{"formula": "ScAlN2", "sg": "P3m1", "xc": "MACE-MPA-0 (machine-learned potential)", "average volume per atom [A^3/atom]": 12}